At the HISS+SOC level, RbCsAg2Au2P2 (space group C2) (remark: doubtful: it includes the strain energy of another functional's geometry) shows an E_mix (ref. RbCsAu4P2 and RbCsAg4P2, both I-4m2) of -5.171 meV atom⁻¹.